We ran HSE12 on B4P2AsSb (P3m1) and found that its theoretical E_g^dir is 1.967 eV and its median optical excitation energy is 6.612 eV.